formula  symmetry  functional  mean atomic volume [A^3/atom]
HfNi2Si2  Fmmm  WC  13.3